LDA gives Al3As2Sb (space group No. 164) a density of states N(E) averaged over approximately E_F ± 0.2 eV of 0.333 states/eV per atom.

GGA-PBEsol predicts that FeAu2In (space group No. 47) has a magnetic moment of 0.00 Bohr magnetons per atom.

MACE-MPA-0 (machine-learned potential) predicts that Cu4In2SnSb (space group No. 6) has an average volume per atom of 18.7 Å³ per atom.

r²SCAN gives SrCaPtCuAl4 (space group No. 5) (C2-ordered) a density of states N(E) averaged over approximately E_F ± 0.4 eV of 0.395 states/eV per atom and an energy relative to the Amm2 ordering of 2.577 meV per atom.

r²SCAN predicts that MgCdPbSnTe4 (space group P2/m) has a mass density of 6.613 g cm⁻³, a mean distance to the closest neighbouring atom of 3.081 angstrom, an a of 7.657 angstrom, a lattice constant b of 4.418 angstrom, a c-axis length of 7.664 angstrom and a conventional unit-cell parameter β of 109.5 °.

BLYP gives CaAgSe2 (space group No. 123) (remark: doubtful: it includes the strain energy of another functional's geometry) a formation energy of -1.03 eV atom⁻¹.

GGA-PBEsol gives HfZrO2Se2 (space group Pmm2) (at 6 GPa) (remark: doubtful) a low-frequency dielectric constant of 42.2.

r²SCAN predicts that Y2Pt6B (space group No. 225) (lattice fixed to that of Sc2Pt6B) has a density of states N(E) averaged over approximately E_F ± 0.2 eV of 0.618 states/eV per atom, an elastic tensor component C11 of 301.5 GPa, an elastic tensor component C12 of 250.3 GPa and an elastic tensor component C44 of -84.26 GPa.

r2SCAN+SOC gives TaRuCu3Pt (space group Cm) (Cm order with 42% unlike pairs) (remark: doubtful: it includes the strain energy of another functional's geometry) a formation energy of -0.08 eV atom⁻¹.

GGA-PBEsol gives cubic CsPbBr3 (space group Pm-3m) (-4.5% uniaxial strain along [001]) an electron band mass of 0.18 m_e.

SevenNet-l3i5 (machine-learned potential) predicts that Sc4GaSeS2 (space group P2/m) has an average volume per atom of 19.6 Å³ per atom.

GGA-PBEsol gives Na2CdGeO4 (space group No. 82) an elastic tensor component C13 of 62.51 GPa, an elastic tensor component C33 of 68.60 GPa, an elastic tensor component C44 of 39.74 GPa, a VRH Poisson's ratio of 0.357, a longitudinal wave speed c_L in a polycrystal of 4.784 km s⁻¹ and a transverse acoustic velocity v_T in polycrystalline form of 2.258 km s⁻¹.

vdW-DF-C09 predicts that RuCo2CuRh2Al6 (space group No. 25) has a calculated band-gap energy of 0.00 eV.

r²SCAN predicts that Sr3Pd3Ga2Sn (space group No. 38) has a density of states N(E) averaged over approximately E_F ± 0.4 eV of 0.438 states/eV per atom.

MACE-MPA-0 (machine-learned potential) gives Cd3HgS2Te2 (space group R3m) a formation energy of -0.43 eV atom⁻¹.

HSE gives CaMn2NbO6 (space group P1) an average volume per atom of 11.9 Å³ per atom.